Calculated properties

Within RPBE//r2SCAN+rVV10, the reaction O(g) → O(surface) on Ge(110) surface with each top-layer Ge bonded to one H, after 17.7 O/nm² are adsorbed (in-plane supercell area: 1.36 nm2) (remark: r2SCAN+rVV10 missed its lab check on metals; a rebuilt layer, which a real surface needn't reach) is found to have a mean reaction energy (from zero up to this coverage) of -5.10 eV. A Zn atom (bonded to 4 O; 3.74 Å from the defect) at an O vacancy with one H 2.3 Å away (charge -1; as H on metal; the missing O was bonded to 1 In and 3 Zn; the metals nearest to the vacant site are In at 1.9 Å, Zn at 2.0 Å, Zn at 2.2 Å, Zn at 2.2 Å and In at 3.0 Å) in amorphous In-Zn oxide (In:Zn = 1:1) was studied in LAK on r2SCAN geometries (remark: such values missed their lab check; a learned potential made the glass; it may ionize in a larger cell; metals trap two of the electrons, and in HSE06 such forms are almost never as stable as charge +1), where its quadrupole coupling C_Q of ⁶⁷Zn equals -22.4 MHz. Within LAK ΔSCF on r2SCAN geometries, the nearest metal to an H on metal at interstitial H (charge -1) in amorphous InGaZnO_x (In/Ga/Zn molar ratio 1/2/1) (remark: not checked against measurements; a learned potential made the glass; some sites include a lasting rearrangement of the glass; most sites probably have a lower form) is found to have a scatter (1σ) of the core-level In 3d binding-energy shift (over 4 sites where that is In) of 0.31 eV. Within r2SCAN meta-GGA, m-phase ZrO$_{2}$ (P21/c) containing silicon at 3.12% and tin at 3.12% of all cations (zero pressure, one Zr$_{30}$SiSnO$_{64}$ SQS) (remark: not checked against measurements) is found to have an energy relative to the polar Pca21 phase of -47.3 meV per formula unit.